When the clean Al(111) surface after uptake of 3.6 S atoms/nm² (0.83 nm² surface cell) is calculated with RPBE//r²SCAN+rVV10 (remark: r2SCAN+rVV10 missed its lab check on level shifts), the work function is 4.41 eV and the change in work function from the unmodified surface is 0.39 eV.

We ran rev-vdW-DF2 on CH3CH(ads) on Si-terminated MoSi2(112), tetragonal phase (remark: this method missed its lab check) and found that its formation energy (against CH4(g) and H2(g)) is 1.16 eV.